Q: What does transition-state theory on r2SCAN+rVV10 (no better than guessing on published processes) give for the initial uptake of bis(ethylcyclopentadienyl)ruthenium with no inhibitor on Ru(0001) (bare) versus the hydroxylated monoclinic ZrO₂(1̄11) surface (4.5 bridging OH groups per nm²) (gas-phase precursor at a pressure of 10 Pa) (remark: this method missed its lab check on sticking probabilities; first steps on ideal surfaces, not a film's selectivity; this approach missed its lab check on selectivity; uptake on Ru(0001) may be too high; uptake on ZrO2 may be too high)?
A: The log10 of the ratio of the uptake rate on Ru(0001) to that on ZrO₂ at 150 °C is 15.7, the log10 of the ratio of the uptake rate on Ru(0001) to that on ZrO₂ at 250 °C is 13.8 and the log10 of the ratio of the uptake rate on Ru(0001) to that on ZrO₂ at 350 °C is 12.5.